Simulation summary

- PtIrMo₆ in Pm3̄, neutral Ir antisite on the Pt site, 32-atom cell: r2SCAN density of states N(E) averaged over approximately E_F ± 0.4 eV 1.050 states/eV per atom
- Mn2Ga2Si in P-3m1, (10-10) surface, 10.4 Å film: SevenNet-0 (machine-learned potential) surface energy γ 1.56 J/m2
- Zn₂AuLa₃, (110) surface slab, about 8 Å thick, with Cu for the outermost Au: HSE12s+SOC theoretical band gap 0.00 eV
- Ti₂HfSiO₈ (100) surface in Cmm2, 9.6 Å film: HISS+SOC theoretical direct gap E_g,dir 3.528 eV
- ordered GaTe₀.₂₅Se₀.₅S₀.₂₅ in Pm: r2SCAN+D3(BJ) mean nearest-neighbor separation 2.428 angstrom, lattice parameter a 6.540 angstrom, lattice constant b 3.797 angstrom, c lattice constant 8.492 angstrom, β (conventional cell) 104.9 deg, average distance from Ga to its 4 nearest neighbors 2.466 angstrom
- Ti3Ir2Pt in P4/mmm, (101) surface, 11.1 Å film: r2SCAN surface energy γ 2.44 J/m2
- Tl2ReCl2Br4 in C2/m: optB88-vdW (remark: not the ground state) electron effective mass 1.09 m0
- RhMnTiGe in F4̄3m: r2SCAN (remark: without LO-TO splitting) highest Γ-point phonon frequency 266 cm⁻¹
- SnAuMg₂ (110) surface in P4/mmm, 6.9 Å film: HSE06 theoretical band gap 0.00 eV
- Hf₂N₂Se in P6₃/mmc, P-for-N substitution, 1 in 16: PBE0-1/3 theoretical maximum gap around the Fermi energy 2.168 eV, theoretical occupied-unoccupied gap 2.168 eV
- MnMg₂I₄Br₂ in C2/m: r2SCAN+rVV10 electron effective mass 1.41 m0
- ilmenite-type ZnGeO3 in R-3: rMS-RPBEl V/N 10.2 A^3/atom
- ZnCaBaNSb in P2₁/m: SCAN (remark: doubtful: it includes the strain energy of another functional's geometry) E_form -0.90 eV/atom
- Ca5Pd2Ge in Fmmm, Cu substituting for Pd, 1 in 8: r2SCAN+rVV10 density of states N(E) averaged over approximately E_F ± 0.4 eV 0.511 states/eV per atom
- PdMnTe₂ in R3m, 2D sheet, 2 layers: LDA density of states N(E) averaged over approximately E_F ± 0.2 eV 0.477 states/eV per atom, spin polarization near the Fermi level 32.38 %, maximum site-projected spin moment 3.623 Bohr magnetons
- Nb3WMo2 in Imma: PBEsol incompressibility 239 GPa
- LiLuF4 in I41/a, (101) surface, 9.2 Å film: r2SCAN theoretical band gap 7.00 eV [observed: bulk LiLuF4 (scheelite, I41/a): band gap 11.0 eV]
- IrScLiSb (110) surface in F4̄3m, 6.8 Å film: PET-OMAD-S (machine-learned potential) surface energy γ 1.11 J/m2
- Al₂LuLaO₆ in Imm2: r2SCAN lattice parameter a 5.291 angstrom, lattice constant b 7.467 angstrom, c lattice constant 5.296 angstrom
- GaIn₂Pt₅ in Pbam: HSE06 theoretical band gap 0.00 eV
- LaCrP2O8 in P-3: r2SCAN theoretical maximum gap around the Fermi energy 3.409 eV, theoretical occupied-unoccupied gap 3.409 eV
- ordered Zr₀.₇₅Ti₀.₂₅MoGe in Pm: PBEsol V/N 16.7 A^3/atom
- HgCd₆S₅Se₂ in R3m, neutral S-site vacancy (site 4 of 5), 42-atom cell: r2SCAN average outward relaxation of the first-neighbor shell around the defect -0.272 angstrom, largest displacement of a host atom 0.641 angstrom
- BaIrGe in P4/nmm, As substituting for Ge, 1 in 16: r2SCAN+SOC density of states N(E) averaged over approximately E_F ± 0.4 eV 0.530 states/eV per atom
- copper(II) tantalate (CuTa₂O₆) in Imm2, (100) surface plane, 5.7 Å film: HSE06 net spin moment 0.11 μB/atom
- Mo2Ru3Ni in P3m1, (11-20) surface, 6.8 Å film: HSE06 (remark: doubtful: it includes the strain energy of another functional's geometry) surface energy γ 2.88 J/m2
- In₂ScY₃N₆ in Pmmm: PBEsol incompressibility 176 GPa
- B2 VRu in Pm-3m, Zn substituting for V, 1 in 16: optB88-vdW (remark: doubtful: it includes the strain energy of another functional's geometry) energy of substitution -0.76 eV
- Co₃Ir₅ in Cmmm, neutral Co-site vacancy (next to 2 Co and 10 Ir), 32-atom cell: PBEsol (remark: doubtful) density of states N(E) averaged over approximately E_F ± 0.4 eV 1.347 states/eV per atom, spin polarization near the Fermi level -0.78 %, total spin moment m_s of the cell 8.072 Bohr magnetons, maximum site-projected spin moment 1.149 Bohr magnetons
- PdCo₄Fe₅ in P4/m: PBEsol stiffness matrix element C13 186.8 GPa, stiffness matrix element C33 222.5 GPa, stiffness matrix element C44 127.1 GPa, maximum site-projected spin moment 2.800 Bohr magnetons, ν_H 0.360, longitudinal sound velocity v_l (polycrystalline) 5.663 km/s
- ScRu2P2 in I4/mmm, (100) surface, 6.0 Å film: HSE06 density of states N(E) averaged over approximately E_F ± 0.2 eV 0.419 states/eV per atom
- SnPd₂P in Pnma: HSE06 (remark: doubtful: it includes the strain energy of another functional's geometry) E_form -0.54 eV/atom